Computed values

monoclinic Fe2NiLi2O5 (No. 12), element: Fe
functional: PBEsol+U+V (U and V by linear response)
band gap calculated with PBEsol+U+V: 2.24 eV

rhombohedral Bi2Ge5As2Te11 (No. 160)
functional: r2SCAN+rVV10
crystal density: 6.73 g/cm³
ΔE vs. competing phases: 49 meV/atom
E_coh: 3.02 eV per atom